PBEsol run on BiOBr (bismuth oxybromide), 2D sheet, constrained to the BiOCl lattice finished: ionization energy = 7.08 eV
r2SCAN run on GeBiSbTe4, 2D sheet (remark: doubtful) finished: ionization energy = 5.32 eV
HSE06 run on CrCoS2Br2, 2D sheet, uniaxial ε = +1% along the shortest lattice translation finished: ionization energy = 6.64 eV
HSE06 run on CdCl2 (cadmium chloride), 2D sheet finished: ionization energy = 8.90 eV
TASK run on GeBi2Se4, 2D sheet (remark: doubtful) finished: ionization energy = 4.80 eV
HSE06 run on ordered Hf0.8Zr0.2Se2, 2D sheet, isotropic in-plane strain of +0.75% finished: ionization energy = 6.27 eV
HSEsol run on ScGeBiTe4, 2D sheet (remark: doubtful) finished: ionization energy = 6.21 eV
PBEsol run on ordered Sn0.5Ge0.5Se2, 2D sheet finished: ionization energy = 5.73 eV
TASK run on InSiTe3, 2D sheet, isotropic in-plane strain of -1.5% finished: ionization energy = 5.37 eV
HSE12s run on ordered GeSe0.5Te0.5, 2D sheet, uniaxial ε = -1.5% along the shortest lattice translation (remark: doubtful) finished: ionization energy = 4.14 eV
LDA run on Hg6TeS3Se2, 2D sheet, isotropic in-plane strain of +2.4% (remark: doubtful) finished: ionization energy = 5.74 eV
optB88-vdW run on K2O (potassium oxide), 2D sheet, constrained to the Tl2O lattice finished: ionization energy = 0.72 eV
PBEsol run on Sb4SSeTe4, 2D sheet, uniaxial ε = -2% along the shortest lattice translation (remark: doubtful) finished: ionization energy = 4.83 eV
LDA run on SnS2 (tin disulfide), 2D sheet finished: ionization energy = 6.89 eV
r2SCAN run on PbI2 (lead iodide), 2D sheet finished: ionization energy = 6.70 eV
vdW-DF3-opt2 run on GaB3N2P2, sheet, -1% uniaxial strain in its plane, at right angles to a shortest lattice vector (remark: doubtful) finished: ionization energy = 5.41 eV